At the rev-vdW-DF2 level, a bilayer of GaSe-type GaInSe2 (Se-Ga-In-Se from the bottom) on GaSe-type GaInSe2 (Se-In-Ga-Se from the bottom) in AbbA BaaB stacking (bottom-up stacking notation, uppercase anions) (remark: not checked against measurements) shows a vacuum-aligned VBM (upper-side vacuum) of -5.899 eV and a vacuum-aligned CBM (top-side vacuum reference) of -4.913 eV. At the DFT-r2SCAN level, an In atom (bonded to 6 O; 3.98 Å from the defect) at an O vacancy (charge +2; the missing O was bonded to 3 In and 1 Ga; nearest metals In at 2.2 Å, In at 2.3 Å, In at 2.5 Å, Ga at 2.6 Å and Ga at 3.1 Å) in amorphous In-Ga-Zn oxide (In:Ga:Zn = 2:1:3) (remark: not checked against measurements; a learned potential made the glass; without the cell's charged background, about 0.2 eV higher per unit of positive charge; with the core hole its sign may differ) shows an initial-state In 1s binding energy relative to the average for indium in the defect-free film of 0.10 eV and an In 1s BE shift (initial state only, same atom, defective minus pristine) of -0.03 eV. According to DFT-HSE06, the Al-Ta pair (Al_Hf–Ta_Hf) in HfZrO4 (Pc) (polar orthorhombic phase, Hf and Zr in alternate (001) planes, charge -1, spin 1/2, about C1 symmetry, nucleus: Ta with 7 O at 1.97 to 2.34 Å, part of the defect and with the most spin) (remark: transition-metal guests' couplings missed their lab check; much of the isotropic part may be the PAW potential's error; the PAW potential made test molecules' isotropic parts too large; the orbital term is left out, and may be large; the isotropic part lacks core polarization; in a test radical the isotropic part was over 25% off the all-electron value) has an isotropic hyperfine interaction parameter for tantalum-181 of -471 MHz. At the DFT-r2SCAN level, ZrSi2 (Cmcm) (C49-type, c < a < b, uniaxial tensile stress along [001], other stress components zero) (remark: past the first instability in r2SCAN) shows a strain perpendicular to both the pulling direction and [100] at 25% axial extension of -4.7 % and a strain perpendicular to both the pulling direction and [100] at 27.5% axial extension of -4.9 %. At the PBEsol at r²SCAN's lattice level, O on F's site next to O on F's site in CaF2 (Fm-3m) (charge +2, Cs but nearly C2v symmetry) shows a length of the defect's O-O bond of 1.234 Å. At the rev-vdW-DF2 level, CHCCHCCO(ads) on Rh(100) shows a smallest bond length between C of the adsorbate and Rh of the surface of 1.99 Å, a carbon–hydrogen bond length in the adsorbate of 1.10 Å, a d_max(C-C) within the adsorbate of 1.46 Å and a carbon–oxygen bond length in the adsorbate of 1.19 Å. According to PBEsol ΔSCF on r²SCAN+rVV10 geometries, a Cl atom (in ClO2W; bonded to W) of reacted WO2Cl2 (split into ClO2W (on Cu) and Cl (on Cu)) on bare Cu(111) (coverage 1.14 per nm²) (remark: its lab check passed, but had no case like this; other products may be lower) has an E_B(Cl 2p3/2) (E_F = 0, calibrated to one experimental line) of 199.00 eV. According to RPBE, a single Ti adatom on Ti(0001) with 3% in-plane biaxial compression (remark: not checked against measurements; the clean slab's structure differs between functionals) has a hopping diffusion barrier E_hop along the lowest-barrier direction of 0.127 eV.